| Crystal | Space group | System | Method | Remark | Isotropic ¹³⁷Ba hyperfine coupling a [MHz] | Anisotropic ¹³⁷Ba hyperfine parameter b (A∥ = a + 2b) [MHz] |
|---|---|---|---|---|---|---|
| monoclinic hafnium dioxide | P2_1/c, no. 14 | Ba_Hf–S_O center, charge +1, spin 1/2, on the O site with 3 Hf at a mean 2.08 Å, about C1 symmetry, nucleus: Ba with 7 O at 2.34 to 3.36 Å and 1 S at 2.84 Å, part of the defect, 2.84 Å from the atom with the most spin | DFT-HSE06 | this charge is never the stable one; the isotropic part lacks core polarization | 11.9 | 16.7 |